DFT results

Crystal  Space group  System  Functional  Remark  Result
gas-phase reaction MoOCl4 + SiH3OH → MoO(OSiH3)Cl3 + HCl  -  second reactant: a molecular model of a lone silanol, in its smallest model; surface modeled: silica  ωB97X-D3(BJ)  -  Mo-Cl distance (reacting bond in the first reactant) 2.27 Å; Mo-Cl Mayer bond order (reacting bond in the first reactant) 1.09; Hirshfeld charge on the Mo in the first reactant 0.82 e; H-O distance (reacting bond in the second reactant) 0.96 Å; H-O Mayer bond order (reacting bond in the second reactant) 0.94
B-Ta2O5  C2/c  Cd on Ta's site  r2SCAN with HSE06 band edges  a charge may not be stable; the host's gap is unsure; the carriers probably lie mostly on the host's atoms  transition level above valence band (+3/+2) 0.76 eV; transition level below conduction band (+3/+2) 3.98 eV; transition level above valence band (+2/+1) 0.83 eV; transition level below conduction band (+2/+1) 3.91 eV
the reaction CCHCHCCHCHCHCO* → CHCHCHCCHCHC* + CO* on Rh(211)  -  -  r2SCAN+rVV10//rev-vdW-DF2  not checked against measurements; the slab's lower magnetic state isn't used  reaction energy (each species adsorbed separately) -1.18 eV
a-Al₂O₃ with a surface OH coverage of 7.2 per nm²  -  reaction C3H4F3S* + H* → CF3C2H4SH at a full inhibitor layer of CF3C2H4SH (bound by CF3C2H4SH + OH* → C3H4SF3* + H2O; 2.7 per nm²), 1.11 nm² surface unit cell  ωB97M-V//r2SCAN+rVV10  r2SCAN+rVV10 missed its lab check on layers' densities and losses; one patch of a glass that a learned potential made; the slab has a lower form  activation barrier 0.36 eV; reaction energy (to the adsorbed products) 0.22 eV; reaction energy (to the separated products) 1.14 eV; desorption energy of the gaseous product 0.92 eV
silicon (Si)  -  cadmium in an interstitial position, charge +1, spin 1/2, about Td symmetry, nucleus: Si with 4 Si at 2.34 to 2.47 Å and 1 Cd at 2.54 Å, 2.54 Å from the atom with the most spin, mean of 4 alike  HSE  this charge is never the stable one; probably depends on the cell's size; the isotropic part lacks core polarization  principal ²⁹Si hyperfine value (smallest in size) -55.7 MHz; principal ²⁹Si hyperfine value (middle in size) -58.6 MHz; principal ²⁹Si hyperfine value (largest in size) -58.6 MHz
H_O (one H on an O site) in amorphous In-Ga-Zn oxide with In:Ga:Zn = 2:1:1  -  averaged over sites, Fermi level at E_C, chemical potentials from ½O₂ and ½H₂  r²SCAN  a learned potential made the glass; not checked against measurements  formation energy (charge +1) 3.04 eV
the gas-phase dissociative ionization e⁻ + P(OH)2 → P(OH)⁺ + OH + 2 e⁻  -  -  B2GP-PLYP-D3(BJ)//ωB97X-D3(BJ)  not checked against measurements  thermochemical threshold energy at 0 K 12.40 eV
H-terminated Si(100)-(2×1) (one H per dimer atom) vs. a-SiO₂ (4.1 OH/nm²)  -  initial uptake of HfI4 with no inhibitor, precursor supplied at 10 Pa  transition-state theory on HSE06-D3(BJ)//r2SCAN+rVV10 (no better than guessing on published processes)  r2SCAN+rVV10 missed its lab check on sticking probabilities; first steps on ideal surfaces, not a film's selectivity; one patch of a glass that a learned potential made; the limits are for a further step that takes 1 s or no time; the reference surface relaxed to a lower form; the slab has a lower form; this approach missed its lab check on selectivity  lower limit of log10 of the uptake rate on H-terminated Si over that on SiO2 (150 °C) -14.0; lower limit of log10 of the uptake rate on H-terminated Si over that on SiO2 (250 °C) -12.4; lower limit of log10 of the uptake rate on H-terminated Si over that on SiO2 (350 °C) -11.2; upper limit of log10 of the uptake rate on H-terminated Si over that on SiO2 (150 °C) -6.9; upper limit of log10 of the uptake rate on H-terminated Si over that on SiO2 (250 °C) -6.6; upper limit of log10 of the uptake rate on H-terminated Si over that on SiO2 (350 °C) -6.4
gas-phase dissociative ionization e⁻ + InH(NMe2)2 → InH(NMe2) + NMe2⁺ + 2 e⁻  -  -  r2SCAN-D4//ωB97X-D3(BJ)  not checked against measurements; a ground state's spin is unsure; the ion is taken intact, though it has a lower isomer  thermochemical threshold energy at 0 K 10.79 eV
gas-phase reaction [V(NH2)4]2 → 2 V(NH2)4  -  -  a collision-limit estimate on ωB97M(2)//PBE0-D3(BJ)  not checked against measurements; a ground state's spin is unsure  log10 of an upper bound on the high-pressure rate constant in s⁻¹ (200 °C) 9.9; log10 of an upper bound on the high-pressure rate constant in s⁻¹ (300 °C) 11.7; log10 of an upper bound on the high-pressure rate constant in s⁻¹ (400 °C) 13.0
Si–O scission by HF₂⁻(aq) in the Si(OH)₃-OGe(OH)₃ cluster representing the oxide of SiGe  -  extra explicit waters: 3, etchant: 1 M, mechanism: associative  ωB97M-V/C-PCM//B3LYP-D4  this method missed its lab check  Gibbs energy of the product complex relative to the separated reactants (25 °C) -8.3 kJ/mol
the aqueous conversion of [Cu(C5H7O2)(H2O)] (distorted T-shaped, singlet, ligand bound by 2 carbonyl O) to [Cu(C5H7O2)(H2O)2] (T-shaped, singlet, ligand bound by 1 C)  -  balanced by liquid water; ligand, in any protonation state: acetylacetonate  LC-ωPBE-D3(BJ)/SMD//B3LYP-D4 with no outer waters  not checked against measurements  standard Gibbs energy change at 25 °C 21.9 kJ/mol
initially bare GaN(10-10), after adsorbing 2.0 HCl per nm²  -  reaction HCl(g) → HCl(surface, split or whole), 0.99 nm² cell  RPBE//r2SCAN+rVV10  not checked against measurements  mean reaction energy (from zero up to this coverage) -2.67 eV; mean reaction energy (from 1.0 per nm² up to this coverage) -2.84 eV
tetragonal rutile tin dioxide  -  arsenic dopant on a tin site, +1 charge state, 1 × 10²⁰ defects per cm³, excluding scattering by free carriers, isotropic average  r2SCAN + T-matrix and Boltzmann transport  this method missed its lab check on dopants that give free carriers; the defect's scattering is probably a little low  lattice thermal conductivity at 300 K (with only the defect's force-constant change) 41.4 W/(m K)
amorphous In-Ga mixed oxide with a molar In-to-Ga ratio of 3:1  -  In atom (bonded to 5 O at 2.06 to 2.26 Å), quenched, defect-free, sample ID 4  r²SCAN  such values missed their lab check, which had only other elements; a learned potential made the glass  quadrupole coupling C_Q of ¹¹⁵In -190 MHz; field-gradient asymmetry η 0.72
interstitial H in amorphous In-Ga-O with an In/Ga atomic ratio of 1/5  -  -  HSE06 (relaxed in HSE06)  a learned potential made the glass; not checked against measurements; some of its traps are shallow in r2SCAN, and may ionise in a larger cell  standard deviation over sites of the energy as a hydroxyl beside two trapped electrons less that as a hydride (charge -1) 0.30 eV
molybdenum monocarbide (MoC)  P6̄m2, No. 187  glide on (0001) with slip vector 1/3[112̄0]  LDA on r2SCAN geometries  not checked against measurements  unstable stacking fault energy (also relaxed sideways) 2294 mJ/m²
CH₂-bridged OSG (SiCOH) with CH₂ at 25% of the bridging sites (modeled as Si₃₂C₁₆O₄₈H₃₂)  -  reaction Si-O + H2O → Si-OH + H-O of one molecule with one Si-O bond, one typical bond, r = 1.63 Å, θ(Si–O–Si) = 145°, nearest neighbors of attacked Si: 2 O and 2 C, of leaving O: 2 Si  transition-state theory on r2SCAN+rVV10  not checked against measurements; the glass is a bond-switching model; rough, as the saddle's unstable mode wasn't resolved; no tunnelling or back reaction  log10 of the prefactor in s⁻¹ (including the zero-point term, 25 °C) 11.6; log10 of the rate constant in s⁻¹ (once the molecule is beside the bond, 400 °C) -3.5; log10 of the rate per bond in s⁻¹ (in equilibrium with the gas at 1 bar, 400 °C) -6.4; log10 of the prefactor in s⁻¹ (including the zero-point term, 400 °C) 11.3; log10 of the rate constant in s⁻¹ (once the molecule is beside the bond, 900 °C) 2.7; log10 of the rate per bond in s⁻¹ (in equilibrium with the gas at 1 bar, 900 °C) -1.5
NiPr₂⁺ (isomerized) + Zn + 2e⁻ channel in electron-impact ionization of gas-phase Zn(NiPr₂)  -  -  r2SCAN-D4//ωB97X-D3(BJ)  not checked against measurements  thermochemical threshold energy at 0 K 5.82 eV
amorphous InGaZnO4 (cooled at 270 K/ps)  -  O atom (bonded to 1 In, 1 Ga and 1 Zn; 3.56 Å from the defect) at an O vacancy (charge +2; the missing O was bonded to 1 In, 1 Ga and 1 Zn; nearest metals Zn at 2.0 Å, In at 2.3 Å, Ga at 2.5 Å, Zn at 3.1 Å and In at 3.3 Å)  HSE06 on r2SCAN geometries  such values missed their lab check; a learned potential made the glass  quadrupole coupling C_Q of ¹⁷O 4.83 MHz
polar orthorhombic (Pca21) Hf₀.₅Zr₀.₅O₂ with Ti on 6.25% of the cation sites  -  (001) film, equibiaxial strain -3%, one SQS realization, cell contents Hf₁₅Zr₁₅Ti₂O₆₄  r2SCAN+rVV10  not checked against measurements  mean static permittivity (at fixed strain) 22.2; static permittivity normal to the film (at fixed strain) 24.2; mean optical permittivity 5.05; static permittivity along the long axis a (at fixed strain) 19.5; static permittivity along b (at fixed strain) 23.0; static permittivity along the polar axis c (at fixed strain) 24.2
o-hafnium oxide  Pca2₁, No. 29  fluorine–fluorine complex (F(O)–F(O)), ground-state configuration in each charge state  r²SCAN  the pair may not be bound; not checked against measurements  relaxation volume (charge +2, Fermi level at the valence band top) 1.4 Å³; relaxation volume (charge +2, Fermi level at the conduction band bottom) 4.9 Å³; slope of the formation energy with tensile biaxial strain in the (001) plane (charge +2, Fermi level at the valence band top) -28 meV/%; slope of the formation energy with tensile strain under uniaxial stress along [100] (charge +2, Fermi level at the valence band top) -45 meV/%
missing O atom near the interface of noncrystalline Al₂O₃ with the β-Ga₂O₃(2̄01) surface  -  4.4 Å deep in the a-Al₂O₃ layer measured from interface 2, bonded to 3 Al  TASK  one site in one model; a nearby site is lower; a lower state of another sort isn't counted; a lower structure may be missing; the same calculation in HSE06 missed its lab check  effective correlation energy U (charge +1) 0.66 eV
reaction of the F⁻ anion with GeH₃–SnH₃ (model compound for GeSn) that cleaves the Ge–Sn linkage in water  -  extra explicit H2O: 3, etchant: 1 mol/L, pathway: direct, no adduct  PBE0-D3(BJ)/SMD//B3LYP-D4  this method missed its lab check; the change with temperature is unreliable  log10 of the Eyring rate per bond in s⁻¹ (80 °C, 1 mol/L of etchant) -10.0